gaseous AsMe2(NHtBu) (name: (tert-butylamino)dimethylarsine) was studied in G0W0@ωB97X-D3(BJ)//ωB97X-D3(BJ), where its IE of occupied level 1, numbered from the top with degenerate levels merged equals 8.7 eV, its IE of occupied level 2, numbered from the top with degenerate levels merged equals 11.1 eV, its IE of occupied level 3, numbered from the top with degenerate levels merged equals 11.5 eV, its IE of occupied level 4, numbered from the top with degenerate levels merged equals 12.1 eV, its IE of occupied level 5, numbered from the top with degenerate levels merged equals 13.1 eV and its IE of occupied level 6, numbered from the top with degenerate levels merged equals 13.8 eV. gaseous Rh(SiH3) (name: (silyl)rhodium) was studied in G0W0@ωB97X-D3(BJ)//ωB97X-D3(BJ) (remark: not checked against measurements), where its IE of occupied level 1, numbered from the top with degenerate levels merged equals 8.2 eV, its IE of occupied level 2, numbered from the top with degenerate levels merged equals 8.9 eV, its IE of occupied level 3, numbered from the top with degenerate levels merged equals 9.6 eV, its IE of occupied level 4, numbered from the top with degenerate levels merged equals 9.7 eV, its IE of occupied level 5, numbered from the top with degenerate levels merged equals 10.0 eV and its IE of occupied level 6, numbered from the top with degenerate levels merged equals 10.7 eV. Within G0W0@ωB97X-D3(BJ)//ωB97X-D3(BJ), gaseous VO(NH2) (name: amidooxovanadium) (remark: not checked against measurements) is found to have an IE of occupied level 1, numbered from the top with degenerate levels merged of 8.0 eV, an IE of occupied level 2, numbered from the top with degenerate levels merged of 8.2 eV, an IE of occupied level 3, numbered from the top with degenerate levels merged of 9.4 eV, an IE of occupied level 4, numbered from the top with degenerate levels merged of 9.5 eV, an IE of occupied level 5, numbered from the top with degenerate levels merged of 11.1 eV and an IE of occupied level 6, numbered from the top with degenerate levels merged of 11.6 eV. Within G0W0@ωB97X-D3(BJ)//ωB97X-D3(BJ), gaseous Hf(NMe2)3(OMe) (name: tris(dimethylamido)(methoxo)hafnium) (remark: not checked against measurements) is found to have an IE of occupied level 1, numbered from the top with degenerate levels merged of 8.1 eV, an IE of occupied level 2, numbered from the top with degenerate levels merged of 10.2 eV, an IE of occupied level 3, numbered from the top with degenerate levels merged of 11.1 eV, an IE of occupied level 4, numbered from the top with degenerate levels merged of 12.8 eV, an IE of occupied level 5, numbered from the top with degenerate levels merged of 13.6 eV and an IE of occupied level 6, numbered from the top with degenerate levels merged of 14.8 eV. gaseous Cu(OMe) (name: methoxocopper) was studied in G0W0@ωB97X-D3(BJ)//ωB97X-D3(BJ) (remark: not checked against measurements), where its IE of occupied level 1, numbered from the top with degenerate levels merged equals 8.7 eV, its IE of occupied level 2, numbered from the top with degenerate levels merged equals 10.2 eV, its IE of occupied level 3, numbered from the top with degenerate levels merged equals 10.8 eV, its IE of occupied level 4, numbered from the top with degenerate levels merged equals 11.1 eV, its IE of occupied level 5, numbered from the top with degenerate levels merged equals 13.8 eV and its IE of occupied level 6, numbered from the top with degenerate levels merged equals 14.4 eV. gaseous AgCl(CNMe) (name: chloro(methyl isocyanide)silver) was studied in G0W0@ωB97X-D3(BJ)//ωB97X-D3(BJ) (remark: not checked against measurements), where its IE of occupied level 1, numbered from the top with degenerate levels merged equals 9.2 eV, its IE of occupied level 2, numbered from the top with degenerate levels merged equals 9.6 eV, its IE of occupied level 3, numbered from the top with degenerate levels merged equals 11.5 eV, its IE of occupied level 4, numbered from the top with degenerate levels merged equals 12.1 eV, its IE of occupied level 5, numbered from the top with degenerate levels merged equals 12.3 eV and its IE of occupied level 6, numbered from the top with degenerate levels merged equals 14.4 eV. Within G0W0@ωB97X-D3(BJ)//ωB97X-D3(BJ), gaseous WSCl3 (name: trichlorosulfidotungsten) (remark: not checked against measurements) is found to have an IE of occupied level 1, numbered from the top with degenerate levels merged of 8.0 eV, an IE of occupied level 2, numbered from the top with degenerate levels merged of 10.8 eV, an IE of occupied level 3, numbered from the top with degenerate levels merged of 11.7 eV, an IE of occupied level 4, numbered from the top with degenerate levels merged of 12.1 eV, an IE of occupied level 5, numbered from the top with degenerate levels merged of 12.1 eV and an IE of occupied level 6, numbered from the top with degenerate levels merged of 12.6 eV. gaseous SiF2(NHtBu) (name: (tert-butylamido)difluorosilicon) was studied in G0W0@ωB97X-D3(BJ)//ωB97X-D3(BJ) (remark: not checked against measurements), where its IE of occupied level 1, numbered from the top with degenerate levels merged equals 8.6 eV, its IE of occupied level 2, numbered from the top with degenerate levels merged equals 9.9 eV, its IE of occupied level 3, numbered from the top with degenerate levels merged equals 10.5 eV, its IE of occupied level 4, numbered from the top with degenerate levels merged equals 12.2 eV, its IE of occupied level 5, numbered from the top with degenerate levels merged equals 12.6 eV and its IE of occupied level 6, numbered from the top with degenerate levels merged equals 13.3 eV. Within G0W0@ωB97X-D3(BJ)//ωB97X-D3(BJ), gaseous Mg(OEt)2 (name: diethoxomagnesium) is found to have an IE of occupied level 1, numbered from the top with degenerate levels merged of 9.8 eV. gaseous BH3(NHMe2) (name: (dimethylamine)trihydridoboron) was studied in G0W0@ωB97X-D3(BJ)//ωB97X-D3(BJ), where its IE of occupied level 1, numbered from the top with degenerate levels merged equals 10.6 eV, its IE of occupied level 2, numbered from the top with degenerate levels merged equals 12.1 eV, its IE of occupied level 3, numbered from the top with degenerate levels merged equals 14.3 eV, its IE of occupied level 4, numbered from the top with degenerate levels merged equals 15.1 eV, its IE of occupied level 5, numbered from the top with degenerate levels merged equals 15.2 eV and its IE of occupied level 6, numbered from the top with degenerate levels merged equals 16.5 eV. gaseous CoF2 (name: cobalt difluoride) was studied in G0W0@ωB97X-D3(BJ)//ωB97X-D3(BJ) (remark: not checked against measurements), where its IE of occupied level 1, numbered from the top with degenerate levels merged equals 11.8 eV, its IE of occupied level 2, numbered from the top with degenerate levels merged equals 13.0 eV, its IE of occupied level 3, numbered from the top with degenerate levels merged equals 13.2 eV, its IE of occupied level 4, numbered from the top with degenerate levels merged equals 14.2 eV, its IE of occupied level 5, numbered from the top with degenerate levels merged equals 14.4 eV and its IE of occupied level 6, numbered from the top with degenerate levels merged equals 14.7 eV. gaseous RuBr (name: ruthenium monobromide) was studied in G0W0@ωB97X-D3(BJ)//ωB97X-D3(BJ) (remark: not checked against measurements), where its IE of occupied level 1, numbered from the top with degenerate levels merged equals 8.1 eV, its IE of occupied level 2, numbered from the top with degenerate levels merged equals 8.9 eV, its IE of occupied level 3, numbered from the top with degenerate levels merged equals 10.0 eV, its IE of occupied level 4, numbered from the top with degenerate levels merged equals 10.2 eV, its IE of occupied level 5, numbered from the top with degenerate levels merged equals 10.7 eV and its IE of occupied level 6, numbered from the top with degenerate levels merged equals 11.1 eV. gaseous YCl3(C2H4) (name: trichloro(ethylene)yttrium) was studied in G0W0@ωB97X-D3(BJ)//ωB97X-D3(BJ) (remark: not checked against measurements), where its IE of occupied level 1, numbered from the top with degenerate levels merged equals 11.4 eV, its IE of occupied level 2, numbered from the top with degenerate levels merged equals 11.6 eV, its IE of occupied level 3, numbered from the top with degenerate levels merged equals 12.2 eV, its IE of occupied level 4, numbered from the top with degenerate levels merged equals 12.5 eV, its IE of occupied level 5, numbered from the top with degenerate levels merged equals 13.0 eV and its IE of occupied level 6, numbered from the top with degenerate levels merged equals 14.9 eV. Within G0W0@ωB97X-D3(BJ)//ωB97X-D3(BJ), gaseous ZnEt(nPr) (name: ethyl(propyl)zinc) is found to have an IE of occupied level 1, numbered from the top with degenerate levels merged of 8.8 eV. gaseous InH2(SMe) (name: dihydrido(methanethiolato)indium) was studied in G0W0@ωB97X-D3(BJ)//ωB97X-D3(BJ), where its IE of occupied level 1, numbered from the top with degenerate levels merged equals 9.1 eV. gaseous RuO2(OH)2 (name: dihydroxodioxoruthenium) was studied in G0W0@ωB97X-D3(BJ)//ωB97X-D3(BJ) (remark: not checked against measurements), where its IE of occupied level 1, numbered from the top with degenerate levels merged equals 10.5 eV, its IE of occupied level 2, numbered from the top with degenerate levels merged equals 11.9 eV, its IE of occupied level 3, numbered from the top with degenerate levels merged equals 12.4 eV, its IE of occupied level 4, numbered from the top with degenerate levels merged equals 12.8 eV, its IE of occupied level 5, numbered from the top with degenerate levels merged equals 13.2 eV and its IE of occupied level 6, numbered from the top with degenerate levels merged equals 13.9 eV. gaseous SiMe2Et (name: ethyldimethylsilicon) was studied in G0W0@ωB97X-D3(BJ)//ωB97X-D3(BJ) (remark: not checked against measurements), where its IE of occupied level 1, numbered from the top with degenerate levels merged equals 7.5 eV, its IE of occupied level 2, numbered from the top with degenerate levels merged equals 10.5 eV, its IE of occupied level 3, numbered from the top with degenerate levels merged equals 11.0 eV, its IE of occupied level 4, numbered from the top with degenerate levels merged equals 12.6 eV, its IE of occupied level 5, numbered from the top with degenerate levels merged equals 13.0 eV and its IE of occupied level 6, numbered from the top with degenerate levels merged equals 13.8 eV. Within G0W0@ωB97X-D3(BJ)//ωB97X-D3(BJ), gaseous LaMe3 (name: trimethyllanthanum) (remark: not checked against measurements) is found to have an IE of occupied level 1, numbered from the top with degenerate levels merged of 8.3 eV, an IE of occupied level 2, numbered from the top with degenerate levels merged of 12.7 eV, an IE of occupied level 3, numbered from the top with degenerate levels merged of 12.9 eV, an IE of occupied level 4, numbered from the top with degenerate levels merged of 20.4 eV and an IE of occupied level 5, numbered from the top with degenerate levels merged of 25.2 eV. Within G0W0@ωB97X-D3(BJ)//ωB97X-D3(BJ), gaseous Sb(vinyl)3 (name: trivinylantimony) is found to have an IE of occupied level 1, numbered from the top with degenerate levels merged of 8.7 eV. Within G0W0@ωB97X-D3(BJ)//ωB97X-D3(BJ), gaseous GeCl2(C2H4) (name: dichloro(ethylene)germanium) is found to have an IE of occupied level 1, numbered from the top with degenerate levels merged of 9.7 eV, an IE of occupied level 2, numbered from the top with degenerate levels merged of 11.1 eV, an IE of occupied level 3, numbered from the top with degenerate levels merged of 11.4 eV, an IE of occupied level 4, numbered from the top with degenerate levels merged of 12.2 eV, an IE of occupied level 5, numbered from the top with degenerate levels merged of 12.6 eV and an IE of occupied level 6, numbered from the top with degenerate levels merged of 13.0 eV. Within G0W0@ωB97X-D3(BJ)//ωB97X-D3(BJ), gaseous Ir(SiH3)(CO) (name: carbonyl(silyl)iridium) (remark: not checked against measurements) is found to have an IE of occupied level 1, numbered from the top with degenerate levels merged of 8.1 eV, an IE of occupied level 2, numbered from the top with degenerate levels merged of 8.6 eV, an IE of occupied level 3, numbered from the top with degenerate levels merged of 9.5 eV, an IE of occupied level 4, numbered from the top with degenerate levels merged of 10.0 eV, an IE of occupied level 5, numbered from the top with degenerate levels merged of 10.9 eV and an IE of occupied level 6, numbered from the top with degenerate levels merged of 12.4 eV. Within G0W0@ωB97X-D3(BJ)//ωB97X-D3(BJ), gaseous Ni(CO)3 (name: tricarbonylnickel) (remark: not checked against measurements) is found to have an IE of occupied level 1, numbered from the top with degenerate levels merged of 8.3 eV, an IE of occupied level 2, numbered from the top with degenerate levels merged of 8.5 eV, an IE of occupied level 3, numbered from the top with degenerate levels merged of 8.7 eV, an IE of occupied level 4, numbered from the top with degenerate levels merged of 15.0 eV, an IE of occupied level 5, numbered from the top with degenerate levels merged of 16.2 eV and an IE of occupied level 6, numbered from the top with degenerate levels merged of 16.4 eV. gaseous GeCl3I (name: trichloroiodogermane) was studied in G0W0@ωB97X-D3(BJ)//ωB97X-D3(BJ), where its IE of occupied level 1, numbered from the top with degenerate levels merged equals 10.6 eV, its IE of occupied level 2, numbered from the top with degenerate levels merged equals 11.9 eV, its IE of occupied level 3, numbered from the top with degenerate levels merged equals 12.1 eV, its IE of occupied level 4, numbered from the top with degenerate levels merged equals 12.3 eV, its IE of occupied level 5, numbered from the top with degenerate levels merged equals 12.8 eV and its IE of occupied level 6, numbered from the top with degenerate levels merged equals 14.1 eV. Within G0W0@ωB97X-D3(BJ)//ωB97X-D3(BJ), gaseous Ga(Me-amd) (name: (N,N'-dimethylacetamidinato)gallium) is found to have an IE of occupied level 1, numbered from the top with degenerate levels merged of 7.6 eV.